Computed values

a single Ni adatom on Cu(110) under 1.5% of biaxial tension
functional: transition-state theory on r2SCAN+rVV10
remark: not checked against measurements; the adatom is metastable, as it's lower once it enters or rearranges the surface
rate constant k_hop(25 °C) per path, easiest direction: 1.7e+07 s⁻¹
rate constant k_hop(100 °C) per path, easiest direction: 1.9e+08 s⁻¹
rate constant k_hop(250 °C) per path, easiest direction: 2.9e+09 s⁻¹
rate constant k_hop(400 °C) per path, easiest direction: 1.3e+10 s⁻¹

single Ga adatom supported on a WS2 monolayer sheet
functional: transition-state theory on HSE06//r2SCAN+rVV10 with r2SCAN+rVV10's prefactor
remark: the same calculation in r2SCAN+rVV10 missed its lab check on barriers; only a scale, as the barrier is under 3 kT
rate constant k_hop(25 °C) per path, easiest direction: 9.2e+10 s⁻¹
rate constant k_hop(100 °C) per path, easiest direction: 1.6e+11 s⁻¹
rate constant k_hop(250 °C) per path, easiest direction: 3.2e+11 s⁻¹
rate constant k_hop(400 °C) per path, easiest direction: 4.6e+11 s⁻¹

single Bi adatom on bare CoSi2(111), ending in a Si-Co-Si trilayer
functional: transition-state theory on r2SCAN+rVV10
remark: this method missed its lab check on barriers
rate constant k_hop(25 °C) per path, easiest direction: 43 s⁻¹
rate constant k_hop(100 °C) per path, easiest direction: 5700 s⁻¹
rate constant k_hop(250 °C) per path, easiest direction: 1.5e+06 s⁻¹
rate constant k_hop(400 °C) per path, easiest direction: 3.3e+07 s⁻¹

Pb_1 on Pd(100)
functional: transition-state theory on r2SCAN+rVV10 with PBEsol's prefactor
remark: this method missed its lab check on barriers; the slab's magnetism may be an artefact
rate constant k_hop(25 °C) per path, easiest direction: 3.7 s⁻¹
rate constant k_hop(100 °C) per path, easiest direction: 820 s⁻¹
rate constant k_hop(250 °C) per path, easiest direction: 390000 s⁻¹
rate constant k_hop(400 °C) per path, easiest direction: 1.2e+07 s⁻¹